LuAl2 in P6/mmm by r2SCAN+SOC → formation energy -0.52 eV per atom
monoclinic Al7NiRh2Ru4 in C2/m by SOGGA (remark: doubtful: it includes the strain energy of another functional's geometry) → formation energy -0.80 eV per atom
cubic Nb6GeSb in Pm-3 by PBEsol → formation energy -0.33 eV per atom
monoclinic NiRh2Cs2S4 in Cm by r2SCAN → formation energy -0.86 eV per atom
cubic LiCa in Pm-3m by LAK → formation energy 0.00 eV per atom
VRuPdSi3 in Pmm2 by PBEsol → formation energy -0.34 eV per atom
tetragonal Ag4PdCa5 in P4/mmm by PET-OMAD-S (machine-learned potential) → formation energy -0.36 eV per atom
rhombohedral AgCo4Ti3 in R-3m by rMS-RPBEl → formation energy -0.25 eV per atom